Computed values

Formula	Space group	Case	Theory	Remark	Result
methylated amorphous SiO2 with 2.8 Si-CH3/nm² and 1.4 OH/nm² (model of SiOCH)	-	reaction EtSH → SEt* + H* (by S-H scission, opening one of the surface's Si-O bonds; EtSH = ethanethiol), cell footprint 1.45 nm²	ωB97M-V//r²SCAN+rVV10 with a CCSD(T) cluster correction	r2SCAN+rVV10 missed its lab check on barriers; one patch of a glass that a learned potential made; the slab may have a lower form	ΔE_TS (vs. separated reactants) 1.09 eV
amorphous indium gallium zinc oxide with an atomic ratio of In:Ga:Zn = 2:2:1	-	O atom (bonded to 2 In and 1 Ga at 1.87 to 2.16 Å), sample 1, generated by quenching, no defect introduced	r²SCAN	such values missed their lab check; a learned potential made the glass	C_Q(¹⁷O) 5.11 MHz; asymmetry parameter of the nuclear quadrupole interaction 0.55
H3PO4-aided reaction of Si(OH)3-NH2 (SiN cluster model) with liquid water to break the Si-N bond	-	3 additional explicit water molecules, 1 M etchant, associative mechanism	B3LYP-D4/C-PCM	this method missed its lab check; ωB97M-V's Si-N barriers are far below those from measured etch rates	free energy rise between the two structures that determine the ωB97M-V barrier (25 °C) 31.2 kJ mol⁻¹
CHNH2* dissociation into NH2* and CH* on Cu(111)	-	-	rev-vdW-DF2	not checked against measurements	reaction energy relative to isolated adsorbed species, without coadsorbate interactions 0.47 eV
the aqueous cleavage of the Si-Br bond of SiH(SiH3)2-Br (a cluster model of silicon after a halogen's etch) by water	-	3 further explicit waters, in pure water, an alternative to the lowest path found, direct path with no adduct	LC-ωPBE-D3(BJ)/SMD//B3LYP-D4	this method missed its lab check; rough, as a constrained structure stands in for a saddle	Gibbs energy of activation at 25 °C taken as the largest increase from the reactants or any preceding minimum 22.5 kJ mol⁻¹
germanium-doped Hf0.25Zr0.75O2 in the polar Pca2_1 phase, Ge on 6.25% of cation sites	-	cell and ions relaxed to zero stress, single Zr23Hf7Ge2O64 SQS cell	PBEsol	-	orientationally averaged static dielectric constant, clamped cell 26.8; static dielectric tensor component ε_11 at fixed strain, with 1 along the long axis a 21.4; ε_b at fixed strain (static) 29.7; ε_33^S (static, polar axis c) 29.4
As2Se3	C2/m	point defect Mg_i	DD-RSH-CAM	-	d_min(Mg–Se), q = +2 2.68 angstrom; d_min(Mg–Se), q = 0 2.54 angstrom
gaseous La(SH)2⁺	-	singlet, cation of: bis(sulfanyl)lanthanum	ωB97X-D3(BJ)	-	distance from the lanthanum centre to a ligand sulfur atom 2.577 angstrom; ∠S–La–S 109 degrees
a-InGaZnO4 (6.9 OH/nm²)	-	surface Ga atom (bonded to 4 O, and to N of the adsorbate; 1.0 Å below the adsorbate-free surface's top heavy atom) beside intact adsorbed SiH3(NMe2), adsorption density 0.86 nm⁻²	r²SCAN on r²SCAN+rVV10 geometries	one small patch, and a learned potential made the glass; the surface is metastable, as it has a lower form; partly dissociated, with a bond stretched by over 18%	Q_Bader of Ga (ground state) 1.88 e; Bader charge of Ga with the core hole (hole charge included) 2.26 e
Nb	Im-3m	Bi replacing Nb at the coherent twin interface with (112) twin plane, after a lateral shift from the ideal structure	r²SCAN	not checked against measurements; the reference site may not be converged	E_seg at the site nearest the fault plane, negative for binding -0.016 eV
amorphous indium gallium zinc oxide with an atomic ratio of In:Ga:Zn = 4:2:3	-	O atom (bonded to 1 In, 1 Ga and 2 Zn at 1.85 to 2.29 Å), sample 4, generated by quenching, no defect introduced	LAK on r²SCAN geometries	such values missed their lab check; a learned potential made the glass; the sign means little, as η is near 1	C_Q(¹⁷O) 1.98 MHz
one Co atom on defect-free freestanding single-layer 1H-MoTe2	-	at the saddle point for penetration through the sheet	r²SCAN+rVV10	-	distance of the atom from the monolayer mid-plane 1.51 angstrom; electrons lost by Co according to Bader charge analysis 0.03 e; local magnetic moment on the Co atom from Hirshfeld partitioning 0.95 μB; net spin moment 1 μB; distance of closest approach between Co and Mo atoms 2.15 angstrom; distance of closest approach between Co and Te atoms 2.35 angstrom